First-principles data

At the r2SCAN meta-GGA level, Al<sub>16</sub>Pd<sub>5</sub>Ru<sub>2</sub>Hf<sub>6</sub> (I4/mmm) shows a volume per atom of 16.0 Å^3/atom.

According to HSE06 hybrid DFT, Zn<sub>2</sub>PCl (P2<sub>1</sub>2<sub>1</sub>2<sub>1</sub>) has a volume per atom of 24.1 Å^3/atom.